First-principles data

formula, space group, system, theory, remark, result
Ge5Si9, No. 44, -, GFN1-xTB (tight binding), -, Hill shear modulus 41.73 GPa; Young's modulus E in the Hill approximation 106.6 GPa
ordered Sn0.5Si0.5O2, No. 82, "substitutional Ag impurity at the Si site (Ag_Si), 1/5 substitution", PBEsol, -, mean distance between the dopant and its 4 nearest neighbours 1.945 Å; change in average atomic volume -2.634 %
PtTe, No. 166, "neutral Pt antisite on the Te site (Pt_Te), 28-atom supercell, Te-rich conditions", PBE, doubtful: it includes the strain energy of another functional's geometry, defect formation enthalpy ΔHf 1.74 eV
ordered Cd0.5Hg0.5S0.5Se0.5(11-20) slab, No. 160, 6.5 Å thick, PBE+D3, -, valence band maximum below the vacuum level 5.58 eV
BiSb3Se3Te3, No. 8, "substitutional S impurity at the Se site (S_Se) (site 2 of 3), 1/9 substitution", PBE+D3(BJ), -, unit cell dimension a 7.224 Å; b lattice parameter 4.169 Å; c-axis lattice parameter 19.42 Å; mean distance between the dopant and its 3 nearest neighbours 2.704 Å; change in average atomic volume -0.550 %
ordered ZnS0.5Se0.5(11-20) slab, No. 160, 3.9 Å thick, PBEsol, -, surface energy per unit area 0.36 J/m2
D022 TaAl3(100) slab, -, 11.5 Å thick, PET-MAD-S 1.6 (machine-learned potential), -, surface energy per unit area 2.20 J/m2
TaNbO5, No. 6, "substitutional Cl impurity at the O site (Cl_O) (site 2 of 5), Cl doping level: 5%", PBEsol, -, unit cell dimension a 3.835 Å; b lattice parameter 3.896 Å; c-axis lattice parameter 6.909 Å; mean distance between the dopant and its 2 nearest neighbours 2.423 Å; change in average atomic volume 0.737 %
orthorhombic GeS, -, "sheet, 4-layer-thick film", rev-vdW-DF2, -, cleaving energy 0.52 J/m2
Li2PNO6, No. 155, -, PBE, -, unit cell dimension a 4.951 Å; c-axis lattice parameter 15.57 Å
Pb4SnSe4Te(11-20) slab, No. 160, 8.7 Å thick, PBEsol, -, electron affinity 3.82 eV
SnPbSi6, R3m, "neutral Sn vacancy, 32-atom cell, from the pure elements", LDA, doubtful: it includes the strain energy of another functional's geometry, defect formation enthalpy ΔHf 2.76 eV
Cs2TeBr5Cl, No. 107, -, PBEsol, -, low-frequency dielectric constant 8.6
TiSnSe4, C2/m, "sheet, 1 layer", LDA, -, vacuum work function 5.99 eV
Ta2W2Mo(010) slab, No. 8, 4.5 Å thick, LDA+SOC, -, vacuum work function 4.79 eV
ordered Mo0.5W0.5Co2, No. 216, -, PBEsol, -, density of states within about 0.4 eV of the Fermi energy 1.573 states/eV per atom; spin polarization near the Fermi level -11.11 %; highest spin magnetic moment among all atomic sites 0.360 μ_B